compound; system; theory; remark; result
clean (0001)-oriented α-Al2O3 surface; "surface Al atom (bonded to 3 O, and to N of the adsorbate; 0.4 Å above the adsorbate-free surface's top heavy atom) beside intact adsorbed trisilylamine, at a coverage of 0.73/nm²"; r²SCAN on r²SCAN+rVV10 geometries; at best metastable, as a reacted form is lower; "Bader charge on Al in the ground state 2.46 e; net Bader charge of the core-ionized aluminum atom, core-hole charge included 2.92 e"
clean AlN(10-10); "surface Al atom (bonded to 3 N, and to C of the adsorbate; 0.1 Å above the adsorbate-free surface's top heavy atom) beside intact adsorbed GaMe3, at a coverage of 1.08/nm²"; r²SCAN on r²SCAN+rVV10 geometries; "partly dissociated, with a bond stretched by over 18%; at best metastable, as a reacted form is lower"; "Bader charge on Al in the ground state 2.38 e; net Bader charge of the core-ionized aluminum atom, core-hole charge included 2.59 e"
clean RuAl(110); "surface Al atom (bonded to 6 Ru and 4 Al, and to Ga of the adsorbate; 0.1 Å below the adsorbate-free surface's top heavy atom) beside intact adsorbed GaMe3, at a coverage of 1.00/nm²"; r²SCAN on r²SCAN+rVV10 geometries; at best metastable, as a reacted form is lower; "Bader charge on Al in the ground state 1.80 e; net Bader charge of the core-ionized aluminum atom, core-hole charge included 0.28 e"
bare NiAl(110); "surface Al atom (bonded to 6 Ni and 4 Al, and to O of the adsorbate; 0.1 Å above the adsorbate-free surface's top heavy atom; one of 2 alike) beside adsorbed atomic O, coverage 1.08 per nm²"; r²SCAN on r²SCAN+rVV10 geometries; -; "Bader charge on Al in the ground state 1.82 e; net Bader charge of the core-ionized aluminum atom, core-hole charge included 0.67 e"
Si(100)-(2×1) with two Cl atoms per dimer, one at each end; "Al atom (in C2H6Al; bonded to 2 C, and to Cl of the surface) of reacted AlMe3 (split into C2H6AlCl (with Cl from the slab, with no bond to the surface) and CH3 (on Si)), at a coverage of 0.85/nm²"; r²SCAN on r²SCAN+rVV10 geometries; other products may be lower; "Bader charge on Al in the ground state 2.27 e; net Bader charge of the core-ionized aluminum atom, core-hole charge included 2.30 e; core-hole-induced increase in the adsorbate's Bader electron count (overestimates CT) 0.34"